First-principles data

When the neutral gallium vacancy (VGa) (7-fold site) in Sr$_3$Ag$_2$Ga$_7$ (C2/m) (36-atom cell) is calculated with r²SCAN, the N(E) within ~0.4 eV of E$_F$ is 0.377 states/eV per atom.
When a substitutional iridium impurity at the cobalt site (IrCo) (next to 4 Co, 4 Ru and 4 Ta) in Ta$_2$Ru$_3$Co$_3$ (P$\bar{4}$m2) (1 in 12) is calculated with r²SCAN, the N(E) within ~0.4 eV of E$_F$ is 0.994 states/eV per atom.